crystal; system; theory; remark; energy change from the isolated neutral site and gaseous HCl to the initial state [eV]; apparent activation energy relative to the separated neutral site and gas-phase HCl [eV]; E_FS − E(site⁰) − E(HCl, gas) [eV]
an O vacancy near the interface of amorphous SiO2 on monolayer MoS2; 2.5 Å into the amorphous SiO2 from interface 1, total charge 0, reaction: Si-Si + HCl → Si-Cl + H-Si; HSE06+D3(BJ); "one path at one site in one model; not checked against measurements"; -0.62; 0.34; -2.64